First-principles data

When an O atom (bonded to 3 Ga; 3.35 Å from the defect) at an O vacancy holding one H (charge -1; as H on metal; the missing O was bonded to 2 Ga and 1 Zn; nearest metals Zn at 1.8 Å, Ga at 1.8 Å, Ga at 2.4 Å, Ga at 3.0 Å and Ga at 3.2 Å) in amorphous ternary oxide containing gallium and zinc in a mole ratio of 2 to 1 is calculated with HSE06 on r2SCAN geometries (remark: such values missed their lab check; a learned potential made the glass; it may ionize in a larger cell; metals trap two of the electrons), the quadrupole coupling C_Q of ¹⁷O is 4.20 MHz.
When gaseous RhF3 is calculated with PW6B95-D3(BJ)//ωB97X-D3(BJ), the energy of the singlet relative to the triplet is 39.1 kJ/mol.
When interstitially dissolved H at the Σ5 (210)[001] symmetric tilt GB of fcc Cu (coverage of 1 H per 0.14 nm² of grain boundary, loaded in tension perpendicular to the boundary at 0 K without Poisson contraction, 30-site bicrystal supercell with a smallest lateral dimension of 3.6 Å and boundaries separated by 12 Å, strain referenced to the pristine bicrystal's length) is calculated with DFT-r2SCAN, the distance between the Cu-H neighbours that the load stretches most (at the highest stress) is 2.54 Å, the radius of the largest void, to the nearest nucleus (at the highest stress) is 2.3 Å and the largest lateral slip between neighbouring atoms (at the highest stress) is 0.3 Å.
When the gas-phase dissociation La(NMe2)3⁻ → La(NMe2)2 + NMe2⁻ is calculated with ωB97M-V//ωB97X-D3(BJ) (remark: not checked against measurements), the dissociation energy at 0 K is 3.25 eV.
We ran HSE06-D3(BJ)//r2SCAN+rVV10 on the reaction Mg-O-H* + AlMe3 → Mg-O-AlMe2* + CH4 (next cycle's ligand exchange; following O-H* + MgCp2 → O-Mg(C5H5)* + CpH and then O-Mg(C5H5)* + H2O → O-Mg(OH)* + CpH; the grafted Mg is bonded to two O and one OH of the surface) on α-cristobalite SiO2(101) with 4.9 single silanols per nm² (1.63 nm² cell) (remark: not checked against measurements; the reference surface relaxed to a lower form; the starting fragment isn't quite the equation's; the surface rearranged as it relaxed) and found that its reaction energy (from the separated reactants to the separated products) is -1.38 eV, its reaction energy (from the separated reactants to the separated products, at the best site found) is -1.47 eV, its reaction energy (from the separated reactants to the adsorbed products, before desorption) is -1.58 eV and its desorption energy of the gaseous product is 0.19 eV.
When an O atom (neighbours Zn at 1.95 Å (which has 4 O), Zn at 1.98 Å (4 O), In at 2.13 Å (5 O), In at 2.28 Å (5 O); 2.48 Å from the defect) at an O vacancy (charge 0; the missing O was bonded to 2 In and 2 Zn; nearest metals Zn at 1.7 Å, In at 1.9 Å, In at 2.3 Å, Zn at 2.3 Å and Zn at 2.9 Å) in amorphous ternary oxide containing indium and zinc in a mole ratio of 1 to 5 (1 eV smearing, energy calibration from the experimental ZnO peak position) is calculated with r2SCAN with a full core hole (remark: such values missed their lab check; a learned potential made the glass; it may ionize in a larger cell), the onset of the O K-edge absorption (where the cross-section reaches 0.25 Mb) is 531.69 eV, the centroid of the O K-edge absorption (over 528 to 548 eV) is 538.50 eV, the peak energy of the O K-edge absorption (1st of 2 peaks) is 533.8 eV and the peak energy of the O K-edge absorption (2nd of 2 peaks) is 542.3 eV.
When a Si vacancy near the interface of nitridated SiO2 with the polar faces of 4H-SiC (3.2 Å into the 4H-SiC from interface 1, the Si face, (0001), of 4H-SiC against nitrided SiO2, at a site bonded to 4 C) is calculated with TASK (remark: one site in one model; a metastable level in HSE06; the defect moves or rebonds away from this site; a broken-symmetry spin state; the same calculation in HSE06 missed its lab check), the transition level above valence band of 4H-SiC (0/-1) is 1.09 eV.
When Cl diffusing interstitially in TaB2 in P6/mmm, #191 (direction of maximum diffusivity, only weakly anisotropic, in 1 bar HCl + 1 bar H2, extrapolated from the dilute limit ignoring compound formation) is calculated with PBEsol + harmonic transition-state theory on rescaled r2SCAN geometries and vibrations (remark: not checked against measurements; the real crystal is probably full of vacancies, unlike this ideal one; the small cell strains the interstitial, raising its energy; the small cell strains the saddle, raising its energy), the log10 of the permeability in atoms/(m s) (100 °C) is -156.0, the log10 of the permeability in atoms/(m s) (400 °C) is -79.1 and the log10 of the permeability in atoms/(m s) (800 °C) is -43.4.
We ran rev-vdW-DF2 on an ordered monolayer of the phosphonic acid C6H2F5O3P (R-PO(OH)2 → RPO3H* + H*, R = pentafluorophenyl, H* on a surface anion) on bare rutile SnO2(110) (coverage 3.11 molecules nm⁻², 2 per surface cell) (remark: not checked against measurements; sensitive to the slab's thickness; protons moved, so the layer isn't quite the equation's product) and found that its reaction energy per molecule (from the uncoated surface and the gas, negative if favourable) is -3.49 eV and its reaction energy per area (from the uncoated surface and the gas, negative if favourable) is -10.9 eV/nm².
We ran HSE06 on r2SCAN geometries on an In atom (neighbours O at 2.09, 2.10, 2.11, 2.23 and 2.38 Å; nearest metal In at 3.33 Å; 7.32 Å from the defect) at an O vacancy holding one H (charge 0; as H on metal; the missing O was bonded to 3 In; nearest metals In at 2.1 Å, In at 2.2 Å, In at 2.3 Å, Ga at 3.0 Å and Zn at 3.4 Å) in amorphous In-Ga-Zn oxide (In:Ga:Zn = 4:2:3) (remark: not checked against measurements; a learned potential made the glass; it may ionize in a larger cell; this method's Ga and In couplings were 30 to 70% too small in two measured radicals; the isotropic part lacks core polarization; this form is never the stable one in HSE06) and found that its isotropic ¹¹⁵In hyperfine coupling is 69.0 MHz, its principal ¹¹⁵In hyperfine value (smallest in size) is 69.0 MHz, its principal ¹¹⁵In hyperfine value (middle in size) is 69.0 MHz and its principal ¹¹⁵In hyperfine value (largest in size) is 70.0 MHz.
When a Cl atom (in Cl3Hf; bonded to Hf, and to Ga of the surface) of reacted HfCl4 (split into Cl3Hf (on F and Ga) and Cl (on Ga)) on fluorinated β-Ga2O3(010) with 2.9 terminal and 8.7 bridging F per nm² (adsorbate coverage of 0.73 per nm²) is calculated with HSE06 ΔSCF on r2SCAN+rVV10 geometries (remark: its lab check passed, but had no case like this; the surface is metastable, as it has a lower form; other products may be lower), the core-level Cl 2p3/2 binding energy (from the vacuum level of the adsorbate-free surface, calibrated to one measured line) is 205.86 eV.
When Na_i in amorphous Ti38B25N37 (starting positions at the largest voids, after relaxation, mean over sites) is calculated with DFT-r2SCAN (remark: not checked against measurements; a learned potential made the glass), the solution energy (against bulk Na) is 0.45 eV.
When the gas-phase ligand exchange MoO2(acac)2 + BCl3 → MoO2(acac)Cl + BCl2OC(CH3)(CHC(CH3)(O)) (acac: acetylacetonate) is calculated with transition-state theory with Eckart tunneling on ωB97M-V//ωB97X-D3(BJ) (remark: not checked against measurements; part of the path wasn't followed, so the barrier may be higher), the log10 of the reaction probability per collision (100 °C, high-pressure limit) is -9.2, the log10 of the reaction probability per collision (200 °C, high-pressure limit) is -8.6, the log10 of the reaction probability per collision (300 °C, high-pressure limit) is -8.1 and the log10 of the reaction probability per collision (400 °C, high-pressure limit) is -7.8.
When the conversion of adsorbed 1,3-cyclohexadiene into cyclo[CH2CHCHCHCHCH]* and H* on Ru(0001) precovered with 5.9 Cl/nm² (1.02 nm² cell, chd: 1,3-cyclohexadiene) is calculated with harmonic transition-state theory on r2SCAN+rVV10//rev-vdW-DF2 (remark: the same calculation in rev-vdW-DF2 missed its lab check on clean surfaces' barriers), the log10 of the forward rate constant in s⁻¹ (200 °C) is 12.0, the log10 of the forward rate constant in s⁻¹ (300 °C) is 12.2, the log10 of the forward rate constant in s⁻¹ (400 °C) is 12.4 and the log10 of the backward rate constant in s⁻¹ (300 °C, per site at unit coverages) is 7.9.
We ran DFT-HSE06 on the (C_O + Mg_Zr) complex in baddeleyite (ZrO2) (charge -1, spin 1/2, on the O site with 3 Zr at a mean 2.09 Å, about C1 symmetry, nucleus: O with 4 Zr at 2.05 to 2.28 Å, 2.59 Å from the atom with the most spin) (remark: this charge is never the stable one) and found that its isotropic ¹⁷O hyperfine coupling a is -12.8 MHz, its axial ¹⁷O hyperfine coupling b (A∥ = a + 2b) is -3.06 MHz, its quadrupole coupling eQVzz/h of ¹⁷O is -1.08 MHz, its field-gradient asymmetry η is 0.59, its net spin on the atom (in its Voronoi cell) is 0.020 electrons and its net s spin on the atom (in its PAW sphere) is 0.001 electrons.
When SiCl2F2(a) → SiClF2(a) + Cl(a) on CoSi2(110)-Co/Si is calculated with rev-vdW-DF2, the Si-Cl distance in the transition state (breaking bond) is 2.13 Å, the magnitude of the transition state's imaginary frequency (rigid slab) is 111 cm-1, the net Bader charge on the adsorbate in the transition state is -0.24 e and the zero-point correction to the forward barrier is -0.02 eV.
When Ge on Al's site next to Hf on Al's site in wurtzite AlN in P63mc (charge +1, spin 1/2, about C1 symmetry, nucleus: Ge with 4 N at 1.91 to 1.94 Å, part of the defect and with the most spin) is calculated with DFT-HSE06 (remark: this charge is never the stable one; the isotropic part lacks core polarization), the isotropic ⁷³Ge hyperfine coupling a is -119 MHz and the axial ⁷³Ge hyperfine coupling b (A∥ = a + 2b) is -9.15 MHz.
When the gas-phase protolysis Cu(dmap)2 + CH3OH → Cu(CH3O)(dmap) + Hdmap (Hdmap: 1-dimethylamino-2-propanol, dmap: 1-dimethylamino-2-propoxide) is calculated with ωB97M-V//ωB97X-D3(BJ), the Eckart tunneling factor at the highest transition state (100 °C) is 1, the Eckart tunneling factor at the highest transition state (200 °C) is 1, the Eckart tunneling factor at the highest transition state (300 °C) is 1 and the Eckart tunneling factor at the highest transition state (400 °C) is 1.
We ran r2SCAN+rVV10//rev-vdW-DF2 on SiH2Cl adsorbed on Si-terminated Mo3Si(110) with 8.9 × 10¹⁴ atoms/cm² of predeposited Si (supercell area of 1.35 nm²) (remark: the same calculation in rev-vdW-DF2 missed its lab check on clean surfaces) and found that its formation energy (against SiH4(g), HCl(g) and H2(g)) is -1.71 eV and its change in adsorption energy from the clean surface (positive if weaker) is 0.31 eV.
When the reaction Al(C2H5)3* → Al(C2H5)2* + C2H5* on Al-terminated RuAl(100) precovered with 1.9 dmbd per nm² (1.61 nm² cell, dmbd: 2,3-dimethylbutadiene) is calculated with optB88-vdW//rev-vdW-DF2 (remark: the same calculation in rev-vdW-DF2 missed its lab check on clean surfaces' barriers; the layer rearranges into a higher form than its reference, and a lower one may exist; the clean surface's cell may differ in width), the energy of the transition state less that on the clean surface, both relative to the gas is 1.37 eV.
When an In vacancy near the Al2O3/cation-terminated In0.5Ga0.5As(001) interface (In0.5Ga0.5As side of interface 2 between the lower cation-terminated In0.5Ga0.5As(001) surface and Al2O3, depth 0.3 Å, site bonded to 2 As and 3 O) is calculated with DFT-HSE06 (remark: one site in one model; this method missed its lab check), the isotropic As-75 hyperfine coupling of the atom with the most spin (charge state -2) is 747.9 MHz.
When the etch step *InCl2 + HCl(g) → *InCl2-Cl + H (on 1 O) (HCl splitting its H-Cl bond; once the site has reacted with 2 HCl) on bare (111)-oriented bixbyite In2O3 surface (cell area 1.78 nm²) is calculated with RPBE//r2SCAN+rVV10 (remark: not checked against measurements; the reference surface relaxed to a lower form), the adsorption energy before reaction (negative if bound) is -0.17 eV.
When an O atom (neighbours Ga at 1.80 Å (which has 4 O), Zn at 2.00 Å (5 O), In at 2.11 Å (6 O)) in amorphous InGaZnO4 (cooled at 270 K/ps) (defect-free, quenched sample 7, 1 eV broadening, energy scale calibrated to ZnO's measured peak) is calculated with LAK with a full core hole on r2SCAN geometries (remark: not checked against measurements; a learned potential made the glass), the peak cross-section of the O K-edge absorption (1st of 3 peaks) is 1.05 Mb, the peak cross-section of the O K-edge absorption (2nd of 3 peaks) is 0.72 Mb and the peak cross-section of the O K-edge absorption (3rd of 3 peaks) is 0.59 Mb.
When the removal of one surface atom as Ti(g) on rearranged form of bare C54-TiSi2(001), after adsorbing 15.3 N per nm² (1.57 nm² cell) is calculated with r2SCAN+rVV10 (remark: not checked against measurements; a rebuilt layer, which a real surface needn't reach; an upper bound), the removal energy (at the easiest site found, with any ligands taken from the surface) is 7.70 eV.